Computed values

## rock-salt YTe (Fm-3m)
DFT (r2SCAN) results
ΔEf: -1.5 eV/atom

## Pd3Se2 (R32, No. 155)
DFT (r2SCAN) results
ΔEf: -0.3 eV/atom

## Ca4TeS3 (R3m, No. 160)
r2SCAN+rVV10 results
ΔEf: -2.0 eV/atom

## AlLa2Ge2 (C2/c, No. 15)
r2SCAN+rVV10 results
ΔEf: -0.8 eV/atom

## AlFe2VB4 (Pmmm, No. 47)
DFT (r2SCAN) results
ΔEf: -0.5 eV/atom

## CdSiBi2 (I-42d, No. 122)
r2SCAN+rVV10 results
ΔEf: 0.2 eV/atom

## Ga2BaSe4 (Cccm, No. 66)
hybrid DFT (HSE06) results
ΔEf: -1.3 eV/atom

## V4MgCu3O14 (P1, No. 1)
r2SCAN+U results
ΔEf: -2.0 eV/atom

## Hg7MgO8 (P3m1, No. 156)
hybrid DFT (HSE06) results
ΔEf: -0.4 eV/atom

## Y2Sr2O5 (Pbam, No. 55)
DFT (r2SCAN) results
ΔEf: -3.4 eV/atom

## HfRbF5 (P2_1/c, No. 14)
r2SCAN+rVV10 results
ΔEf: -3.9 eV/atom

## SnInTe (R-3m, No. 166)
DFT (r2SCAN) results
ΔEf: -0.3 eV/atom

## CoSb3 (Im-3, No. 204)
r2SCAN+rVV10 results
ΔEf: -0.2 eV/atom
measured: formation enthalpy -67 kJ/mol (skutterudite)

## MnFeCo2 (P4/mmm)
DFT (r2SCAN) results
ΔEf: -0.2 eV/atom

## AuCa3 (Pnma, No. 62)
DFT (r2SCAN) results
ΔEf: -0.5 eV/atom

## InPd5P (P4/mmm, No. 123)
DFT (r2SCAN) results
ΔEf: -0.6 eV/atom

## MoCsBr6 (R-3m, No. 166)
r2SCAN+U+rVV10 results
ΔEf: -0.9 eV/atom

## LuSnSbO6 (P312)
DFT (r2SCAN) results
ΔEf: -2.3 eV/atom

## RuY6O12 (R-3, No. 148)
DFT (r2SCAN) results
ΔEf: -3.3 eV/atom

## Sc2IrGa (Pmmm), no spin
DFT (r2SCAN) results
ΔEf: -0.9 eV/atom

## SnC2O6 (Pa-3, No. 205)
DFT (r2SCAN) results
ΔEf: -1.5 eV/atom

## Ca2Ir3Al9 (Cmcm)
DFT (r2SCAN) results
ΔEf: -0.8 eV/atom

## Bi3In3Y10 (P-62m, No. 189)
DFT (PBEsol) results
ΔEf: -0.7 eV/atom

## ZnNa2Si2O6 (C2/c, No. 15)
DFT (r2SCAN) results
ΔEf: -2.5 eV/atom

## PaIr3 (Pm-3m)
DFT (r2SCAN) results
ΔEf: -0.9 eV/atom

## Ca5Si2Sb (I4/mcm, No. 140)
DFT (PBEsol) results
ΔEf: -0.7 eV/atom

## AlZnON (Pmc2_1, No. 26)
DFT (r2SCAN) results
ΔEf: -1.7 eV/atom

## Al2Ca3Si3O12 garnet
hybrid DFT (HSE06) results
ΔEf: -3.1 eV/atom
measured: formation enthalpy -6632.9 kJ/mol (grossular, 298 K, assessed for consistency with phase equilibria)

## Sn2Sr5As6 (Pbam, No. 55)
r2SCAN+rVV10 results
ΔEf: -1.1 eV/atom

## ZnHg2Se3 (Imm2, No. 44)
r2SCAN+rVV10 results
ΔEf: -0.4 eV/atom

## MgCd3Se4 (I-42m)
hybrid DFT (HSE06) results
ΔEf: -0.9 eV/atom

## Ga2MnO4 (Fd-3m, No. 227)
DFT (r2SCAN) results
ΔEf: -2.1 eV/atom